ωB97X-D3(BJ) gives gaseous CCl3Br (name: bromotrichloromethane) a net atomic charge of carbon in the Hirshfeld scheme of 0.02 e, a Hirshfeld charge q(Cl) per atom of -0.01 e and a net atomic charge of bromine in the Hirshfeld scheme of 0.00 e.